[WC] Mg1 Te3 Zn2 [Imm2, no. 44], (100)-oriented surface, 6.5 Å film: calculated lowest direct band-gap energy E_dir = 2.070 eV
[PBE] Ta2VC3 [Immm]: volume = 10.6 A^3/atom